Computed values

r²SCAN+rVV10 gives the reaction PhPO3H2 → C6H6O3P* + H* (by C-H scission; PhPO3H2 = phenylphosphonic acid) on clean (110) facet of Mo (A = 1.12 nm² per cell) (remark: this method missed its lab check on barriers) an activation barrier (from the adsorbed state) of 0.96 eV and a transition-state energy (relative to the separated reactants) of -3.31 eV.
ωB97M-V/SMD//B3LYP-D4 gives Si-C bond breaking by aqueous F⁻ etchant on SiC or SiCO (both represented by the Si(CH2SiH3)2(OH)-CH2SiH3 cluster) (3 additional explicit H₂O, etchant at 1 mol L⁻¹, associative reaction path) (remark: this method missed its lab check) a gas-phase electronic part of the Gibbs energy barrier at 25 °C of -33.4 kJ/mol, a continuum solvation part of the Gibbs energy barrier at 25 °C of 111.7 kJ/mol, a zero-point part of the Gibbs energy barrier at 25 °C of 6.4 kJ/mol, a thermal enthalpy part of the Gibbs energy barrier at 25 °C of -3.1 kJ/mol and an entropic (-TΔS) part of the Gibbs energy barrier at 25 °C of 63.7 kJ/mol.